Simulation summary

Task: estimate the r2SCAN result for B on Si's site next to N on Si's site in diamond cubic Si (Fd-3m) (charge 0, C3v symmetry, atom: the defect's B, with 3 Si as neighbours).
Answer: largest eigenvalue of the on-site force-constant matrix (all other atoms held fixed) 16.1 eV/Å², on-site force constant along the intermediate principal axis (all other atoms fixed) 16.0 eV/Å² and on-site IFC (softest axis, other atoms fixed) 5.48 eV/Å²

Task: estimate the r2SCAN result for the O-H pair (O_{i}–H_{i}) in baddeleyite-type HfO2 (charge +1, at a 3-fold site of O, C1 symmetry, atom: the defect's H, with 1 O and 1 Hf as neighbours).
Answer: largest eigenvalue of the on-site force-constant matrix (all other atoms held fixed) 43.5 eV/Å², on-site force constant along the intermediate principal axis (all other atoms fixed) 2.83 eV/Å², on-site IFC (softest axis, other atoms fixed) 2.38 eV/Å² and H − D isotopic difference in harmonic zero-point vibrational energy (ZPVE) 90 meV